Simulation summary

[DFT (PBEsol)] Mg2Sc2Cu3Zn (P-4m2): elastic stiffness c33 = 116.4 GPa, elastic stiffness c44 = 62.91 GPa, ν_VRH = 0.285, longitudinal sound velocity v_l (polycrystalline) = 5.268 km/s, transverse acoustic velocity v_T in polycrystalline form = 2.888 km/s, Debye temperature Θ_D from the average sound velocity = 380.3 K
[DFT (PBEsol)] Ti2TaWN4 (I4/mmm): elastic stiffness c33 = 767.3 GPa, elastic stiffness c44 = 101.3 GPa, ν_VRH = 0.297, longitudinal sound velocity v_l (polycrystalline) = 7.105 km/s, transverse acoustic velocity v_T in polycrystalline form = 3.819 km/s, Debye temperature Θ_D from the average sound velocity = 593.8 K
[WC] SnSi5 (I-4m2): elastic stiffness c33 = 131.7 GPa, elastic stiffness c44 = 60.71 GPa, ν_VRH = 0.239, H_V (empirical estimate) = 7.628 GPa, longitudinal sound velocity v_l (polycrystalline) = 6.786 km/s, transverse acoustic velocity v_T in polycrystalline form = 3.974 km/s
[HSEsol] MnNbAl (P6_3/mmc): elastic stiffness c33 = 210.0 GPa, elastic stiffness c44 = 56.10 GPa, maximum local spin moment = 3.872 μ_B, ν_VRH = 0.241, longitudinal sound velocity v_l (polycrystalline) = 6.009 km/s, transverse acoustic velocity v_T in polycrystalline form = 3.508 km/s
[DFT (PBEsol)] Ti4AlC2Se (P-6m2): elastic stiffness c33 = 294.6 GPa, elastic stiffness c44 = 130.8 GPa, ν_VRH = 0.183, longitudinal sound velocity v_l (polycrystalline) = 8.042 km/s, transverse acoustic velocity v_T in polycrystalline form = 5.007 km/s, Debye temperature Θ_D from the average sound velocity = 692.2 K
[DFT (PBEsol)] ZnTi5 (P-6m2): elastic stiffness c33 = 203.1 GPa, elastic stiffness c44 = 10.83 GPa, unscreened plasma energy averaged over polarisation directions = 3.352 eV, bare in-plane plasma frequency ω_p,ab = 3.730 eV, free-carrier plasma energy in the c direction = 2.425 eV, mean ρ_0 × λ over crystal directions = 14.34 10⁻¹⁶ Ω m²
[DFT (PBEsol)] Mg2IrPtCu4 (I4/mmm): elastic stiffness c33 = 211.2 GPa, elastic stiffness c44 = 103.6 GPa, ν_VRH = 0.307, longitudinal sound velocity v_l (polycrystalline) = 4.799 km/s, transverse acoustic velocity v_T in polycrystalline form = 2.531 km/s, Debye temperature Θ_D from the average sound velocity = 355.8 K
[r2SCAN meta-GGA] Ti3CN2 (I4/mmm): elastic stiffness c33 = 551.8 GPa, elastic stiffness c44 = 200.1 GPa, ν_VRH = 0.208, longitudinal sound velocity v_l (polycrystalline) = 10.34 km/s, transverse acoustic velocity v_T in polycrystalline form = 6.279 km/s, Debye temperature Θ_D from the average sound velocity = 967.6 K
[DFT (PBEsol)] ZrMo5C6 (P4/mmm): elastic stiffness c33 = 715.4 GPa, elastic stiffness c44 = 126.0 GPa, ν_VRH = 0.276, longitudinal sound velocity v_l (polycrystalline) = 8.176 km/s, transverse acoustic velocity v_T in polycrystalline form = 4.548 km/s, Debye temperature Θ_D from the average sound velocity = 688.1 K
[DFT (PBEsol)] HfV2C2 (R-3m): elastic stiffness c33 = 425.3 GPa, elastic stiffness c44 = 82.24 GPa, ν_VRH = 0.277, longitudinal sound velocity v_l (polycrystalline) = 6.548 km/s, transverse acoustic velocity v_T in polycrystalline form = 3.635 km/s, Debye temperature Θ_D from the average sound velocity = 536.2 K
[DFT (PBEsol)] Sc3HfAl8 (P3m1): elastic stiffness c33 = 188.2 GPa, elastic stiffness c44 = 70.62 GPa, ν_VRH = 0.196, longitudinal sound velocity v_l (polycrystalline) = 6.935 km/s, transverse acoustic velocity v_T in polycrystalline form = 4.266 km/s, Debye temperature Θ_D from the average sound velocity = 539.6 K
[DFT (PBEsol)] Hf4RhCd (P4/mmm): elastic stiffness c33 = 137.9 GPa, elastic stiffness c44 = 84.61 GPa, unscreened plasma energy averaged over polarisation directions = 3.694 eV, bare in-plane plasma frequency ω_p,ab = 4.184 eV, free-carrier plasma energy in the c direction = 2.437 eV, mean ρ_0 × λ over crystal directions = 15.22 10⁻¹⁶ Ω m²
[DFT (PBEsol)] Ni2CuIn3 (P-3m1): elastic stiffness c33 = 214.5 GPa, elastic stiffness c44 = 32.86 GPa, ν_VRH = 0.361, longitudinal sound velocity v_l (polycrystalline) = 4.327 km/s, transverse acoustic velocity v_T in polycrystalline form = 2.018 km/s, Debye temperature Θ_D from the average sound velocity = 272.4 K
[optB88-vdW] Ba2Al2Se5 (P-3m1): elastic stiffness c33 = 81.85 GPa, elastic stiffness c44 = 26.60 GPa, ν_VRH = 0.409
[DFT (PBEsol)] Mg2ScCu (P4mm): elastic stiffness c33 = 67.82 GPa, elastic stiffness c44 = 47.32 GPa, unscreened plasma energy averaged over polarisation directions = 5.335 eV, bare in-plane plasma frequency ω_p,ab = 5.398 eV, free-carrier plasma energy in the c direction = 5.206 eV, mean ρ_0 × λ over crystal directions = 11.39 10⁻¹⁶ Ω m²
[DFT (PBEsol)] Ti4CN3 (P-3m1): elastic stiffness c33 = 633.5 GPa, elastic stiffness c44 = 107.2 GPa, ν_VRH = 0.261, longitudinal sound velocity v_l (polycrystalline) = 9.624 km/s, transverse acoustic velocity v_T in polycrystalline form = 5.477 km/s, Debye temperature Θ_D from the average sound velocity = 856.8 K
[DFT (PBEsol)] CaAl2Cu4 (I4/mmm): elastic stiffness c33 = 207.4 GPa, elastic stiffness c44 = 42.82 GPa, ν_VRH = 0.293, longitudinal sound velocity v_l (polycrystalline) = 5.470 km/s, transverse acoustic velocity v_T in polycrystalline form = 2.960 km/s, Debye temperature Θ_D from the average sound velocity = 401.6 K
[DFT (PBEsol)] ScAlSi (I41md): elastic stiffness c33 = 166.2 GPa, elastic stiffness c44 = 40.41 GPa, unscreened plasma energy averaged over polarisation directions = 2.173 eV, bare in-plane plasma frequency ω_p,ab = 2.107 eV, free-carrier plasma energy in the c direction = 2.299 eV, mean ρ_0 × λ over crystal directions = 49.30 10⁻¹⁶ Ω m²
[DFT (PBEsol)] CaAgCdSi2 (I-4m2): elastic stiffness c33 = 155.5 GPa, elastic stiffness c44 = 50.09 GPa, ν_VRH = 0.265, longitudinal sound velocity v_l (polycrystalline) = 5.028 km/s, transverse acoustic velocity v_T in polycrystalline form = 2.844 km/s, Debye temperature Θ_D from the average sound velocity = 349.7 K
[r2SCAN meta-GGA] SrNbNO2 (P4mm): elastic stiffness c33 = 62.35 GPa, elastic stiffness c44 = 71.30 GPa, ν_VRH = 0.258, longitudinal sound velocity v_l (polycrystalline) = 5.521 km/s, transverse acoustic velocity v_T in polycrystalline form = 3.155 km/s, Debye temperature Θ_D from the average sound velocity = 433.0 K
[DFT (PBEsol)] ordered Mg0.2Hg0.4Zn0.4Te (R3m): elastic stiffness c33 = 76.41 GPa, elastic stiffness c44 = 13.38 GPa, ν_VRH = 0.335, longitudinal sound velocity v_l (polycrystalline) = 3.196 km/s, transverse acoustic velocity v_T in polycrystalline form = 1.591 km/s, Debye temperature Θ_D from the average sound velocity = 168.2 K
[DFT (PBEsol)] SrIr3B2 (P6/mmm): elastic stiffness c33 = 478.9 GPa, elastic stiffness c44 = 130.0 GPa, unscreened plasma energy averaged over polarisation directions = 3.993 eV, bare in-plane plasma frequency ω_p,ab = 4.018 eV, free-carrier plasma energy in the c direction = 3.944 eV, mean ρ_0 × λ over crystal directions = 22.10 10⁻¹⁶ Ω m²
[r2SCAN meta-GGA] Ir3Ga (I4/mcm): elastic stiffness c33 = 448.8 GPa, elastic stiffness c44 = 114.8 GPa, ν_VRH = 0.336, longitudinal sound velocity v_l (polycrystalline) = 4.889 km/s, transverse acoustic velocity v_T in polycrystalline form = 2.430 km/s, Debye temperature Θ_D from the average sound velocity = 334.6 K
[HSE06 hybrid DFT] Co3TlAl2 (P4/mmm): elastic stiffness c33 = 264.8 GPa, elastic stiffness c44 = 82.32 GPa, ν_VRH = 0.266, longitudinal sound velocity v_l (polycrystalline) = 5.546 km/s, transverse acoustic velocity v_T in polycrystalline form = 3.134 km/s, Debye temperature Θ_D from the average sound velocity = 445.4 K
[DFT (PBEsol)] RbScZnBr6 (P312): elastic stiffness c33 = 15.11 GPa, elastic stiffness c44 = 5.55 GPa, ν_VRH = 0.326, longitudinal sound velocity v_l (polycrystalline) = 2.522 km/s, transverse acoustic velocity v_T in polycrystalline form = 1.282 km/s, Debye temperature Θ_D from the average sound velocity = 132.4 K
[HISS] TlIrTe2 (P-3m1): elastic stiffness c33 = 74.35 GPa, elastic stiffness c44 = 23.20 GPa, ν_VRH = 0.289, longitudinal sound velocity v_l (polycrystalline) = 3.154 km/s, transverse acoustic velocity v_T in polycrystalline form = 1.718 km/s, Debye temperature Θ_D from the average sound velocity = 189.1 K
[DFT (PBEsol)] LaCuN (P4_2/mmc): elastic stiffness c33 = 158.8 GPa, elastic stiffness c44 = 50.07 GPa, unscreened plasma energy averaged over polarisation directions = 4.349 eV, bare in-plane plasma frequency ω_p,ab = 4.574 eV, free-carrier plasma energy in the c direction = 3.862 eV, mean ρ_0 × λ over crystal directions = 11.19 10⁻¹⁶ Ω m²
[DFT (PBEsol)] Zn2SiTe4 (I-42m): elastic stiffness c33 = 47.91 GPa, elastic stiffness c44 = 29.35 GPa, highest Gamma-point phonon wavenumber of the calculated cell = 350.8 cm-1, ν_VRH = 0.260, longitudinal sound velocity v_l (polycrystalline) = 3.275 km/s, transverse acoustic velocity v_T in polycrystalline form = 1.865 km/s
[DFT (PBEsol)] Hf2TiNbN4 (P3m1): elastic stiffness c33 = 588.7 GPa, elastic stiffness c44 = 121.2 GPa, ν_VRH = 0.265, longitudinal sound velocity v_l (polycrystalline) = 6.875 km/s, transverse acoustic velocity v_T in polycrystalline form = 3.889 km/s, Debye temperature Θ_D from the average sound velocity = 585.1 K
[DFT (PBEsol)] Ba2Ir (P63mc): elastic stiffness c33 = 8.82 GPa, elastic stiffness c44 = 3.54 GPa, unscreened plasma energy averaged over polarisation directions = 2.676 eV, bare in-plane plasma frequency ω_p,ab = 2.536 eV, free-carrier plasma energy in the c direction = 2.936 eV, mean ρ_0 × λ over crystal directions = 28.02 10⁻¹⁶ Ω m²
[DFT (PBEsol)] AgZr6Al (P4/mmm): elastic stiffness c33 = 146.0 GPa, elastic stiffness c44 = 52.62 GPa, ν_VRH = 0.323, longitudinal sound velocity v_l (polycrystalline) = 4.856 km/s, transverse acoustic velocity v_T in polycrystalline form = 2.485 km/s, Debye temperature Θ_D from the average sound velocity = 303.4 K
[r2SCAN meta-GGA] CaNiZnAl2 (I4mm): elastic stiffness c33 = 115.3 GPa, elastic stiffness c44 = 41.84 GPa, ν_VRH = 0.305, longitudinal sound velocity v_l (polycrystalline) = 5.514 km/s, transverse acoustic velocity v_T in polycrystalline form = 2.919 km/s, Debye temperature Θ_D from the average sound velocity = 371.4 K